Simulation summary

When a Sc-for-Ti substitution in Ca₂TiIr₃ [P6₃/mmc] (1 of 6 replaced) is calculated with GGA-PBEsol, the ΔE_sub is 0.23 eV.
When a Sc-for-Hf substitution in HfRuGa₅ [P4/mmm] (1 of 4 replaced) is calculated with PET-MAD-S 1.6 (machine-learned potential), the ΔE_sub is -0.76 eV.
When a Cd-for-Ga substitution in GaAl₄As₂Sb₃ [I4̄m2] (1 of 5 replaced) is calculated with vdW-DF-cx (remark: doubtful: it includes the strain energy of another functional's geometry), the ΔE_sub is 0.82 eV.
We ran BEEF-vdW on a Ni-for-Hg substitution in stannite Cu₂HgSnTe₄ (1 of 4 replaced) (remark: doubtful: it includes the strain energy of another functional's geometry) and found that its ΔE_sub is 0.30 eV.
We ran GGA-PBEsol on a Sn-for-In substitution (site 1 of 3) in La₂RhIn₈ [Cmmm] (1 of 24 replaced) and found that its ΔE_sub is -0.27 eV.
When Pb substituting for Ti in Ti3Pt [Pm-3n] (1 in 24) is calculated with HSE (remark: doubtful: it includes the strain energy of another functional's geometry), the ΔE_sub is 0.96 eV.
When a Cu-for-Ti substitution in L12 TiPd₃ (1 of 8 replaced) is calculated with r²SCAN, the ΔE_sub is 1.55 eV.
When a Te-for-Ge substitution in pyrite-type GeN₂ [Pa3̄] (1 of 8 replaced) is calculated with r²SCAN, the ΔE_sub is 5.52 eV.